Calculated properties

Crystal, Space group, Case, Method, Remark, Result, measured
Ge2TeS2Se, Cm, -, rVV10, -, ΔH_f -0.19 eV/atom, -
Ag4Cl3Br, I-42m, +0.75% strain applied along the [001] axis, HSE, -, calculated bandgap 2.63 eV, -
KNa2LaI6, R3, "(0001) biaxial strain, ε = +0.5%", r²SCAN, -, atomic volume 43.8 Å³/atom, -
SrCaTi2O6, Imm2, -, r²SCAN, -, frequency of the lowest Γ-point optical mode (negative values denote imaginary frequencies) -82.03 1/cm, -
Ca4AsSbO, I4mm, "(100) biaxial strain, ε = +1.6%", HSE, -, frequency of the lowest Γ-point optical mode (negative values denote imaginary frequencies) 86.82 1/cm, -
Rb2NaAgTiSe4, C222, -, r2SCAN+D3(BJ)-ATM, -, atomic volume 30.7 Å³/atom, -
cadmium hafnate, R-3, -, GGA-PBEsol, -, ΔH_f -2.53 eV/atom, -
Sn2CN4, Aea2, -, MS0, -, calculated bandgap 1.84 eV, -
InGa2AlAs4, Cm, -, r²SCAN, -, ρ 4.998 g/cc; mean distance to the closest neighbouring atom 2.471 Å; unit cell dimension a 13.54 Å; unit cell dimension b 4.083 Å; unit-cell parameter c 7.087 Å; β (conventional cell) 99.98 degrees, -
KGaSi, P-6m2, -, GGA-PBEsol, -, frequency of the lowest Γ-point optical mode (negative values denote imaginary frequencies) 92.78 1/cm, -
SnFe3Ge2, P6/mmm, -, DFT-LDA, -, net magnetic moment μ 0.61 μB/atom, -
SrScZn2Ga2, P-3m1, -, GGA-PBEsol, -, density of states within about 0.2 eV of the Fermi energy 0.423 states/eV per atom; VRH shear modulus G 45.68 GPa; polycrystalline Young's modulus (Hill) 110.0 GPa; stiffness matrix element C11 156.8 GPa; stiffness matrix element C12 34.08 GPa; stiffness matrix element C13 26.59 GPa, -
dreyerite (bismuth vanadium tetraoxide), -, "(001) biaxial strain, ε = -0.8%", r²SCAN, -, unit cell dimension a 7.245 Å; unit-cell parameter c 6.475 Å; ρ 6.330 g/cc; mean distance to the closest neighbouring atom 1.820 Å; minimum first-shell distance around Bi 2.364 Å; longest center-to-vertex distance in the Bi coordination polyhedron 2.518 Å, "unstrained BiVO4 (dreyerite, I41/amd): density = 6.25 g/cm³ (X-ray); unstrained BiVO4 (dreyerite, zircon type, I41/amd): a = 7.303 Å (single crystal, X-ray diffraction)"
NbW3Ti2C3, P3m1, at the lattice parameters of NbW3Mo2C3, revTPSS, -, calculated bandgap 0.00 eV, -
CsGaTe2, P-1, -, PET-OMAD-S (machine-learned potential), doubtful, ΔH_f -0.70 eV/atom, -
LaPd2Au, P4/mmm, -, vdW-DF3-opt1, -, atomic volume 19.1 Å³/atom, -
IrPb, Cmcm, -, HSEsol+SOC, -, calculated bandgap 0.00 eV, -
Al7N2P5, R3m, -, r²SCAN, -, directional harmonic mean hole mass ⟨1/m_h*⟩⁻¹ 0.470 m_e, -
Hf2TiRh9, P-3m1, -, HSE, -, frequency of the lowest Γ-point optical mode (negative values denote imaginary frequencies) 93.47 1/cm, -
NiAl4Si, P4/mmm, -, WC, -, density of states within about 0.2 eV of the Fermi energy 0.337 states/eV per atom, -
Zr6PtZn, Pm-3, -, HSE, -, ΔH_f -0.35 eV/atom, -
Mg2Si, Fm-3m, -3.6% uniaxial strain along [001], r²SCAN, -, frequency of the lowest Γ-point optical mode (negative values denote imaginary frequencies) 260.8 1/cm, -
Zn2Sc6O, Fm-3m, at the lattice parameters of Mg2Sc6O, GGA-PBEsol, without LO-TO splitting, highest Γ-point phonon frequency 378 1/cm, -
Sr3As2O8, R-3m, -, r²SCAN, -, ρ 4.964 g/cc; mean distance to the closest neighbouring atom 1.866 Å; unit cell dimension a 5.588 Å; unit-cell parameter c 20.06 Å; mean As–neighbor distance (4 nearest neighbors) 1.689 Å, -